crystal  symmetry  case  functional  theoretical E<sub>g</sub> (direct) [eV]
BeZn3S2Se2  R3m  (11-20) surface, 3.8 Å film  HSE06  4.032
RbTlI<sub>2</sub>(10-10) surface  R-3m, no. 166  film 7.2 angstroms in thickness  r²SCAN  3.041
Cs<sub>2</sub>AgAuCl<sub>2</sub>Br<sub>4</sub>(100) surface  I4/mmm, no. 139  film 3.8 angstroms in thickness  HSE06  2.221
FrTl<sub>2</sub>Cl<sub>3</sub>(100) surface  I4/mmm, no. 139  film 7.0 angstroms in thickness  N12-SX  3.758